Simulation summary

| Formula | Symmetry | Case | Method | Remark | Result |
|---|---|---|---|---|---|
| tetragonal UFe2Si2 | No. 139 | - | PBEsol | - | net spin moment 0.06 μ_B/atom |
| (010)-oriented orthorhombic Ti3Ru surface | No. 63 | 4.4 Å film | PBEsol | - | DOS within ~0.2 eV of EF 1.488 states/eV per atom |
| orthorhombic Ag10Au2AlSn3 | No. 25 | far pair | SCAN+rVV10 | doubtful | DOS within ~0.4 eV of EF 0.265 states/eV per atom |
| HfSn2S3Se3 | R3 | - | TASK | - | calculated largest Eg near the Fermi energy 1.148 eV; calculated gap between the highest occupied and lowest unoccupied levels 1.148 eV |